| Formula | Space group | Case | Method | Mean distance to the nearest neighbour [Å] | Mean distance from the Sb site to its 2 nearest neighbours [Å] |
|---|---|---|---|---|---|
| CaZn<sub>2</sub>PSb | P2/m | lattice parameters set to CaZn<sub>2</sub>PAs values | GGA-PBEsol | 2.506 | 2.552 |